Formula & Symmetry & System & Method & Result \\
\hline
PuB$_{12}$(001) surface & Fm$\bar{3}$m & 11.1 Å thick layer & HSE06 & magnetization M 0.43 μ_B/atom \\
MgHg$_{2}$ZnSe$_{4}$ & I$\bar{4}$2m & - & PBEsol & θ$_{D}$^el 182.8 K \\
GdVO$_{4}$(100) surface & I4$_{1}$/amd & 10.8 Å thick layer & HSE12s & ionization energy 8.58 eV \\
YCuSTe(010) surface & P2$_{1}$/c & 3.7 Å thick layer & r2SCAN & computed E$_{g}$^dir 1.954 eV \\